First-principles data

Formula & Symmetry & System & Theory & Remark & Result \\
\hline
Co4 Mn1 Nb1 & #216 & 1 + 1 superlattice & DFT (r2SCAN) & - & energy of formation -0.16 eV per atom \\
TaPd3 & Pmmn & - & SOGGA & - & density of states within about 0.4 eV of the Fermi level 0.513 states/eV per atom \\
MgPbP2 & I-42d & - & PET-OMAD-S+D3(BJ) (machine-learned potential) & - & volume 25.4 Å³ per atom \\
Cu1 Rh1 Zr4 & #65 & - & AM05 & doubtful: it includes the strain energy of another functional's geometry & energy of formation -0.34 eV per atom \\
Fe3 Mn1 & #123 & - & BLYP & doubtful: it includes the strain energy of another functional's geometry & energy of formation 0.09 eV per atom \\
Ag1 Au1 Co2 Cu2 Sn2 & #47 & 1 + 1 superlattice & DFT (PBEsol) & - & volume 14.5 Å³ per atom \\
Hg2SnGeAs4 & I-4 & - & DFT (PBEsol) & - & energy of formation 0.02 eV per atom \\
Ir1 Ni3 & #44 & - & DFT (r2SCAN) & - & volume 11.6 Å³ per atom \\
VAg2 & C2/m & - & PBEsol+DMFT & - & largest lasting moment of a d shell in the paramagnet 0.721 μB; largest instantaneous moment of a d shell 2.043 μB; mass enhancement of the quasiparticles 1.670 \\
Co1 Hf2 Ir1 Ni2 Si6 & #160 & 1 + 1 superlattice & PET-OMat-S (machine-learned potential) & - & volume 15.2 Å³ per atom \\
CoPdNi2 & R-3m & - & DFT (PBEsol) & - & lattice constant a 2.558 Å; lattice constant c 24.62 Å; density 10.10 g/cm³; mean distance to the nearest neighbour 2.460 Å; mean distance from Ni to its 12 nearest neighbours 2.543 Å \\
CaMnSbH & P4/nmm & - & DFT (PBEsol) & not the ground state & energy of formation -0.43 eV per atom \\